* ScZnAlO4 [R3m], -2.4% uniaxial strain along [0001]: LDA strain energy per atom 4.608 meV/atom, σ (uniaxial, tension positive) -5.782 GPa
* Ir5Ni [P4/mmm], -2% biaxial strain in the (110) plane: SevenNet-0 (machine-learned potential) strain energy per atom 8.345 meV/atom, mean in-plane stress σ_∥ (positive = tensile) -5.012 GPa
* Cd2 Hg1 S1 Se3 Zn1 [#25], under biaxial strain of +1.2% in the (001) plane: GGA-PBEsol strain energy per atom 1.131 meV/atom, mean in-plane stress σ_∥ (positive = tensile) 0.579 GPa
* rock-salt GaN [Fm-3m], +1% uniaxial strain along [001]: GFN1-xTB (tight binding) strain energy per atom 0.645 meV/atom, σ (uniaxial, tension positive) 1.634 GPa
* alpha-quartz GeO2 [P3121], +3% biaxial strain in the (0001) plane: rigid-ion Morse (force field) (remark: doubtful) strain energy per atom 5.128 meV/atom, mean in-plane stress σ_∥ (positive = tensile) 2.085 GPa
* GaAl3N4 [R-3m], -3% biaxial strain in the (0001) plane, other dimensions held: TM strain energy per atom 36.91 meV/atom, mean in-plane stress σ_∥ (positive = tensile) -24.28 GPa
* ordered In₀.₅Al₀.₅Sb [#115], under biaxial strain of +2% in the (001) plane: PET-OMAD-S (machine-learned potential) strain energy per atom 5.221 meV/atom, mean in-plane stress σ_∥ (positive = tensile) 1.275 GPa
* Br1 Cl1 I1 Li3 [#9], under biaxial strain of -0.75% in the (100) plane: PET-OMAD-S (machine-learned potential) strain energy per atom 0.291 meV/atom, mean in-plane stress σ_∥ (positive = tensile) -0.257 GPa
* Al1 B1 N2 [#7], +1.5% [001] uniaxial strain: r2SCAN+rVV10 strain energy per atom 3.205 meV/atom, σ (uniaxial, tension positive) 7.969 GPa
* Ba3Ti2O7 [Fmm2], -2.25% uniaxial strain along [010], other dimensions held: SevenNet-0 (machine-learned potential) strain energy per atom 4.583 meV/atom, σ (uniaxial, tension positive) -4.631 GPa
* S2 Te1 [#166], under biaxial strain of -2% in the (0001) plane: PET-OMAD-S+D3(BJ) (machine-learned potential) (remark: doubtful: it relaxed to a cell whose proportions differ from the given one's by over 8%) strain energy per atom 5.017 meV/atom, mean in-plane stress σ_∥ (positive = tensile) -1.806 GPa
* Ge3Si5 [R3m], -1.6% uniaxial strain along [0001]: GFN1-xTB (tight binding) strain energy per atom 2.395 meV/atom, σ (uniaxial, tension positive) -2.088 GPa
* SrAl₂C₂ (strontium aluminum carbide) [#164], under biaxial strain of +0.8% in the (0001) plane: rSCAN strain energy per atom 1.605 meV/atom, mean in-plane stress σ_∥ (positive = tensile) 2.355 GPa
* F1 I2 K1 Sn1 [#11], under biaxial strain of +3% in the (001) plane: SevenNet-l3i5+D3(BJ) (machine-learned potential) (remark: doubtful: it relaxed to a cell whose proportions differ from the given one's by over 8%) strain energy per atom 2.965 meV/atom, mean in-plane stress σ_∥ (positive = tensile) 0.480 GPa
* ordered SnS₁.₅Te₀.₅ [#164], under biaxial strain of +1% in the (0001) plane: BEEF-vdW strain energy per atom 1.808 meV/atom, mean in-plane stress σ_∥ (positive = tensile) 1.024 GPa
* Zn2OS [I-42d], -2.4% biaxial strain in the (100) plane: MACE-MPA-0 (machine-learned potential) strain energy per atom 5.301 meV/atom, mean in-plane stress σ_∥ (positive = tensile) -2.285 GPa